According to r²SCAN, an O atom (bonded to 3 In and 1 Ga; 3.45 Å from the defect) at an O vacancy holding one H (charge +1; as H on metal; the missing O was bonded to 2 In, 1 Ga and 1 Zn; nearest metals Ga at 1.7 Å, In at 2.2 Å, In at 2.3 Å, Zn at 2.7 Å and Ga at 3.2 Å) in a-In–Ga–Zn–O with cation ratio In:Ga:Zn = 3:1:1 (remark: such values missed their lab check; a learned potential made the glass; includes a lasting rearrangement of the glass) has a ¹⁷O NMR quadrupolar coupling parameter C_Q of -1.85 MHz and a quadrupolar asymmetry parameter ηQ of 0.35. At the r²SCAN level, an O atom (bonded to 2 In, 1 Ga and 1 Zn at 1.89 to 2.28 Å) in a-In–Ga–Zn–O with cation ratio In:Ga:Zn = 3:2:1 (defect-free, quenched sample 5) (remark: such values missed their lab check; a learned potential made the glass) shows a ¹⁷O NMR quadrupolar coupling parameter C_Q of -2.56 MHz and a quadrupolar asymmetry parameter ηQ of 0.87. At the r²SCAN level, an O atom (bonded to 2 Ga and 1 Zn at 1.83 to 1.98 Å) in amorphous Ga-Zn-O with Ga:Zn = 1:1 (defect-free, quenched sample 7) (remark: such values missed their lab check; a learned potential made the glass) shows a ¹⁷O NMR quadrupolar coupling parameter C_Q of 5.54 MHz and a quadrupolar asymmetry parameter ηQ of 0.59. According to r²SCAN, an O atom (bonded to 3 Ga at 1.86 to 1.93 Å) in a-In–Ga–Zn–O with cation ratio In:Ga:Zn = 2:3:1 (defect-free, quenched sample 7) (remark: such values missed their lab check; a learned potential made the glass) has a ¹⁷O NMR quadrupolar coupling parameter C_Q of 4.89 MHz and a quadrupolar asymmetry parameter ηQ of 0.15.